{"compound": "La on W's site in free-standing monolayer 2H-WS2", "method": "r2SCAN+rVV10", "remark": "a lower bound, as the guest's own compounds aren't counted; not checked against measurements", "formation energy when neutral (W-rich, with La from double-hcp La) [eV]": 2.33, "formation energy when neutral (S-rich, with La from double-hcp La) [eV]": -0.22}
{"compound": "amorphous HfO2 with 6.7 OH per nm²", "system": "pyrrole adsorbed, 1.19 nm² cell", "method": "optB88-vdW//r2SCAN+rVV10", "remark": "not checked against measurements; one patch of a glass that a learned potential made", "molecular adsorption energy (negative if bound) [eV]": -0.89}
{"compound": "dissociation step *Mo(CO)4 → *Mo(CO)3 + *CO on the (110) facet of Mo", "method": "optB88-vdW//rev-vdW-DF2", "remark": "this method puts whole depositions too far uphill", "reaction energy (each species adsorbed separately) [eV]": -0.33}
{"compound": "InGaZnO4", "space_group": "P2/m", "system": "vacancy of In, with its cations ordered, on the In site with 6 O neighbours at a mean 2.19 Å, net spin 1 μB at charge 0 and 2 μB at charge -1, in a metastable form at charge 0", "method": "DD-r2SCAN", "remark": "may be a broken-symmetry spin state; one charge is never the lowest (negative U); other motions may carry the capture; from an extrapolated curve; such barriers missed their lab check, and real ones can be far lower", "Marcus capture barrier (electron capture at charge 0) [eV]": 0.38}
{"compound": "unsaturated Si bond (backing atoms Ge, Ge, O) in the vicinity of the boundary between HfO2/SiO2 and Si0.75Ge0.25(001) constrained to the Si in-plane lattice parameter", "system": "0.4 Å into the Si0.75Ge0.25 from interface 4, the lower (001) face of Si0.75Ge0.25 against SiO2, total charge 0, reaction: Si-H + H2O → Si-OH + H2", "method": "r2SCAN + transition-state theory with a kT/h prefactor", "remark": "one path at one site in one model; not checked against measurements", "log10 of the zero-point-corrected forward rate per second (at 125 °C)": -15.8, "log10 of the zero-point-corrected forward rate per second (at 400 °C)": -3.9}
{"compound": "an isolated pair of neutral K and Xe atoms", "system": "lowest electronic state found", "method": "scalar-relativistic r2SCAN", "highest occupied orbital energy (3.25 Å apart) [eV]": -2.36, "highest occupied orbital energy (3.5 Å apart) [eV]": -2.40, "highest occupied orbital energy (3.75 Å apart) [eV]": -2.44}
{"compound": "cleavage of the SiF(SH)–F bond in gas-phase SiF2(SH)", "method": "PBE0-D3(BJ)//ωB97X-D3(BJ)", "remark": "not checked against measurements", "bond dissociation energy at 0 K [eV]": 4.63}
{"compound": "strained Si0.75Ge0.25(001)-(2×1):H, lattice-matched in plane to Si (strain −1.0%)", "system": "reaction H* + H* → H2(g) (recombinative desorption) at the two atoms of one dimer (Ge-H and Ge-H), 2.36 nm² supercell", "method": "ωB97M-V//r2SCAN+rVV10", "remark": "r2SCAN+rVV10 missed its lab check on barriers; one random arrangement of the alloy", "activation barrier [eV]": 2.56, "reverse barrier (from the adsorbed products) [eV]": 1.01}
{"compound": "OH/NH-covered β-Si3N4(0001), with 6.0 OH nm⁻² and 6.0 NH nm⁻²", "system": "reaction N-H* + Mo(C6H6)2 → N-Mo(C6H6)(C6H6·H)*, surface cell area 1.50 nm²", "method": "rev-vdW-DF2//r2SCAN+rVV10", "remark": "r2SCAN+rVV10 missed its lab check on barriers; a higher saddle may lie on the way; a lower path may exist; a structure isn't fully relaxed; from a constrained structure, not a true saddle; its electronic state is in doubt; the path was followed in a higher electronic state; the saddle may be that of another motion; the slab has a lower form", "transition-state energy (relative to the separated reactants) [eV]": 2.38}
{"compound": "Cu2O(100) with 5.6 bridging OH/nm² (model of native copper oxide)", "system": "reaction C5H7O2* + H2O → Hacac + OH* at a full inhibitor layer of acetylacetone (enol) (bound by Hacac + OH* → C5H7O2* + H2O; 2.8 per nm²), surface cell area 1.43 nm²", "method": "optB88-vdW//r2SCAN+rVV10", "remark": "r2SCAN+rVV10 missed its lab check on layers' densities and losses", "reaction energy (from the separated reactants to the adsorbed products) [eV]": -0.41, "reaction energy (from the separated reactants to the separated products) [eV]": 0.47, "desorption energy of the gaseous product [eV]": 0.88}
{"compound": "H-terminated Ge(001)-(2×1) under +1.5% in-plane strain", "system": "reaction H* + H* → H2(g) (recombinative desorption; both atoms leave one Ge atom) with both atoms from the first of two neighbouring top atoms that aren't dimerised (GeH-H and GeH-H), 2.64 nm² supercell", "method": "rev-vdW-DF2//r2SCAN+rVV10", "remark": "not checked against measurements; includes a rearrangement after desorption", "desorption energy of the gaseous product [eV]": -0.12}
{"compound": "hexafluoroacetylacetone (enol) adsorbed on hydroxylated wurtzite ZnO(10-10), with 3.0 terminal OH, 3.0 bridging OH and 3.0 H2O per nm²", "system": "coverage 0.75 per nm², reacted: split into C5HO2F6 (on Zn) and H (on O), 1 O-H bond opened", "method": "rev-vdW-DF2//r2SCAN+rVV10", "remark": "not checked against measurements; other products may be lower", "reactive adsorption energy from the gas (negative if exothermic) [eV]": -0.89}
{"compound": "MoO adsorbed on the silicon-terminated (112) face of tetragonal MoSi2 already covered with 12.1 oxygen atoms per square nanometer", "system": "supercell area of 1.24 nm²", "method": "rev-vdW-DF2", "remark": "the surface itself rearranges; the layer rearranges into a higher form than its reference, and a lower one may exist; an adsorbed atom has sunk below the surface; the layer has a lower arrangement that the search missed; may include a further rebuilding of the surface", "shortest bond from adsorbate Mo to surface Si [Å]": 2.36, "shortest bond from adsorbate Mo to surface Mo [Å]": 3.15, "shortest bond from adsorbate O to surface Si [Å]": 1.67, "Mo-O bond length within the adsorbate [Å]": 1.89}
{"compound": "aqueous oxidation of the Si-Si bond of SiH2(OH)-SiH2BH3⁻ (a cluster model of boron-doped silicon) by H2O2", "system": "stepwise oxidation mechanism, 3 additional explicit waters, etchant concentration 1 mol/L", "method": "DLPNO-CCSD(T)/CBS//B3LYP-D4 plus ωB97M-V/SMD solvation", "remark": "this method missed its lab check", "Gibbs energy barrier at 25 °C (largest rise from the reactants or any minimum reached first) [kJ/mol]": 120.8, "log10 of the Eyring rate per bond in s⁻¹ (25 °C, 1 mol/L of etchant)": -8.4}
{"compound": "(10-10)-oriented 180° domain wall in Al0.500Mg0.250Si0.250N with the wurtzite structure", "system": "IDB* zigzag inversion boundary, a single random decoration of 216 lattice sites", "method": "r2SCAN+rVV10", "remark": "not checked against measurements", "wall energy [mJ/m²]": 226, "mean barrier for the wall to move one step, held flat [mJ/m²]": 504}
{"compound": "otherwise H-terminated 4H-SiC(0001) with bilayer steps", "system": "reaction H(g) + CH3* → CH2* + H2(g) (abstraction by a radical) at a surface C atom at a step's edge, next to an H-covered C atom, in-plane cell area 2.62 nm²", "method": "RPBE//r2SCAN+rVV10", "remark": "r2SCAN+rVV10 missed its lab check on barriers", "activation barrier (from the adsorbed state) [eV]": 0.16, "transition-state energy (relative to the separated reactants) [eV]": 0.24, "reverse barrier (from the adsorbed products) [eV]": 0.76, "overall barrier (largest rise from any state to a later one, desorption included) [eV]": 0.24}